r2SCAN+rVV10 run on Ba2InTiTe5 [Cmc2_1, no. 36] finished: ΔE_hull = 38 meV atom⁻¹, cohesive energy = 4.01 eV per atom, ρ = 5.75 g cm⁻³, ΔH_f (incl. SOC) = -1.275 eV per atom
r²SCAN run on La3Ag2Sn4 [C2/m, no. 12] finished: reflectance at 450 nm = 44 %, reflectance at 550 nm = 48 %, reflectance at 633 nm = 52 %, reflectance at 650 nm = 52 %